Computed values

* NaGaSe2 (P-3m1): PET-OMat-S (machine-learned potential) elastic stiffness constant C44 15.07 GPa, Hill-averaged Poisson ratio 0.322, aggregate compressional wave velocity VP 3.773 km s⁻¹, transverse elastic wave velocity in the polycrystal 1.932 km s⁻¹, Debye temperature derived from elastic moduli 228.4 K